Computed values

## intermetallic ErMn2 [P63/mmc, #194]
r2SCAN results
mean Bader basin volume (Er): 17.8 Å³
mean Bader basin volume (Mn): 20.3 Å³

## intermetallic YMg9Cu3 [C2/m, #12]
r2SCAN results
electrons per atom (filled shells, Y 4d): 2.8
band centre from the Fermi level (filled shells, Y 4d): -1.26 eV
electrons per atom (filled shells, Cu 3d): 9.8
band centre from the Fermi level (filled shells, Cu 3d): -3.04 eV

## intermetallic MgZrZn6 [Amm2, #38]
r2SCAN results
shear modulus: 43.4 GPa
Young's modulus: 112 GPa
Poisson ratio: 0.29
density: 6.60 g/cm³
hydrostatic bulk modulus: 89.8 GPa
universal anisotropy index: 1.1

## Pu7PBr12 [R-3, #148]
r2SCAN+U results
field gradient Vzz (P): -0.09 ×10²¹ V/m²
field gradient's asymmetry (P): 0.50